## monoclinic Sr7In3O2 (P2/m), substitutional Zn on the In site (ZnIn) (next to 2 In and 10 Sr), on 1 of 6 sublattice sites
r2SCAN+SOC results
remark: doubtful: it includes the strain energy of another functional's geometry
ΔE_sub: 1.25 eV

## monoclinic TaNb2VS10 (Pm)
r2SCAN+D3(BJ) results
remark: doubtful: the cell and its end members may not have kept one structure
excess enthalpy over a mechanical mixture of Pm Nb3VS10 and Pm Ta3VS10: 0.220 meV per atom

## tetragonal CaBe2N2(100) slab (I4/mcm), slab thickness = 11.1 Å
HSE06 hybrid DFT results
average nearest-neighbor distance: 1.751 Å
separation of the film's two opposite outermost atomic planes: 9.975 Å
minimum interatomic distance: 1.505 Å

## Ta5Mo4Co, (110) film, slab thickness of about 9 Å
HSE06 hybrid DFT results
vacuum work function: 4.79 eV